Calculations on Pt3Ni4Ge4 in No. 156 (uniaxial strain ε = +2.4% along [0001]) with GGA-PBEsol yield a computed band gap of 0.00 eV.